Calculations on an interstitial Mn atom in ordered AlSb₀.₅As₀.₅ in P4̄m2 (an ordered alloy) with r²SCAN+rVV10 with HSE06 band edges (remark: a lower state may be missing; such peaks were too low in GaN) yield a PL peak position for radiative hole capture by the +1 charge state of 0.58 eV.
Calculations on Pd on Mg's site in MgZnSe2 in P-4m2 (an ordered alloy) with DD-RSH-CAM yield a zero-phonon line (ZPL) for hole capture at q = -1 of 1.92 eV, a Franck–Condon shift for hole capture at charge -1 of 0.34 eV, an avg. phonon energy (h⁺ capture at q = -1) of 25 meV, a lower-bound estimate of the Huang–Rhys parameter S for hole trapping in charge state -1 of 13.7, a classical nonradiative hole-trapping barrier (defect charge -1 before capture) of 1.81 eV and a PL peak position for radiative hole capture by the -1 charge state of 1.57 eV.
Calculations on the band of the rock of CH3 bonded to N (the 2nd highest in wavenumber of 3 such; 2 modes per cell) at the reacting site after the step SiMe3(NMe2) → SiMe3* + NMe2* on clean β-Si₃N₄(0001) surface (1.5 nm² cell) with DFT-PBEsol (remark: such values missed their lab check in r2SCAN+rVV10; the product may have lower forms) yield an intensity-weighted mean harmonic frequency of 1096 cm^-1.
Calculations on ligand exchange in water ([Hg(C₂H₃O₂)(H₂O)₃]⁺ + C₂H₃O₂⁻ ⇄ [Hg(C₂H₃O₂)₂(H₂O)₂] + H₂O) (ligand, in any protonation state: acetate) with PBE0-D3(BJ)/SMD//B3LYP-D4 with no outer waters (remark: the same calculation in ωB97M-V/SMD missed its lab check; the method's mean absolute error on like measurements is 10.0 log units) yield a log K for binding at 25 °C of 11.8.
With r²SCAN+rVV10, we obtain for a lone Sn ad-atom directly on InAs(110), with no layer in between (remark: this method missed its lab check on barriers; the adatom is metastable, as it's lower once it enters or rearranges the surface) an adatom migration barrier for hopping in the most favourable direction of 0.430 eV and a hopping barrier in the direction with the second-lowest diffusion barrier of 0.885 eV.
Calculations on the removal of one surface atom as H2O(g) on HF-covered fluorinated anatase TiO₂(001) (4.7 terminal F and 4.7 adsorbed HF per nm²) (1.28 nm² cell) with rev-vdW-DF2//r²SCAN+rVV10 (remark: not checked against measurements; a rebuilt layer, which a real surface needn't reach; an upper bound) yield an energy of removal at the most favourable site found, using surface ligands where any are needed of 1.16 eV.
Calculations on Zr-site Cu in polar orthorhombic ZrO₂ with DD-RSH-CAM (remark: a further charge may be stable; this method missed its lab check) yield a highest stable charge state of 1 e.
With rev-vdW-DF2, we obtain for a single In adatom on bare Ti-terminated TiN(111) a shortest adatom–Ti bond length at the global-minimum site of 2.86 angstrom, a height h at the preferred adsorption site, above the top atom of the clean surface of 2.28 angstrom, a Bader charge at the preferred adsorption site of -0.41 e and an adatom local spin magnetic moment, magnitude, by Hirshfeld analysis at the energetically most favourable site of 0.05 μB.
Calculations on cyclohexa-1,3-diene on Mo(110) pre-covered with CH₂CHCHCH₂ at 1.8 per nm² (1.12 nm² cell, chd: 1,3-cyclohexadiene) with optB88-vdW//rev-vdW-DF2 (remark: the same calculation in rev-vdW-DF2 missed its lab check on clean surfaces; the layer has a lower arrangement that the search missed) yield an adsorption energy (negative values indicate binding) of -2.29 eV and an adsorption energy relative to that on the clean surface (positive = destabilized) of 0.16 eV.
Calculations on the band of the rock of SiH3 bonded to Ge (2 modes per cell) at the reacting site after the step Si2H6(g) → SiH3* + SiH3* (at neighbouring atoms of two dimers in one row (bare Si and bare Ge)) on Si(001)-2×1 with all other surface sites capped by H (2.4 nm² cell) with DFT-PBEsol (remark: not checked against measurements; the product may have lower forms) yield an infrared intensity I_⊥ (per cell, field perpendicular to the surface plane) of 0.2 km/mol.
Calculations on NiCp(NO) adsorbed on Ni/Si-terminated NiSi(111) precovered with 5.2 Cl per nm² (1.16 nm² cell) with r²SCAN+rVV10//rev-vdW-DF2 (remark: the same calculation in rev-vdW-DF2 missed its lab check on clean surfaces; the layer rearranges into a higher form than its reference, and a lower one may exist; the search may have missed a lower arrangement of the layer) yield an adsorption energy (negative values indicate binding) of -2.23 eV and an adsorption energy relative to that on the clean surface (positive = destabilized) of 1.04 eV.
Calculations on the reaction Al(C2H5)(dmap)* → Al(C2H5)* + dmap* on Al/Cu-terminated η2-CuAl(001) (axes b < c < a) (dmap: 1-dimethylamino-2-propoxide) with rev-vdW-DF2 (remark: this method missed its lab check; DFT didn't follow the whole path) yield an E_TS − E_IS, with the adsorbed reactant as initial state of 0.95 eV.